DFT (LDA) predicts that NiAs-type nickel(II) telluride (space group No. 194) ((0001)-plane biaxial strain: -1.5%) has a density of states within about 0.2 eV of the Fermi energy of 0.592 states/eV per atom, an average band velocity magnitude at E_F of 4.896 10⁵ m/s, an E_strain of 4.975 meV/atom and an avg. in-plane stress (+ = tension) of -3.135 GPa.